DFT results

- ML zirconium diselenide contacted by cadmium(10-10): r2SCAN+rVV10 vacuum-level shift ΔE<sub>vac</sub> upon sheet adsorption 0.945 eV
- monolayer α-In2Se3 (tetrahedral In down) on Cd(10-10): r2SCAN+rVV10 vacuum-level shift ΔE<sub>vac</sub> upon sheet adsorption 1.349 eV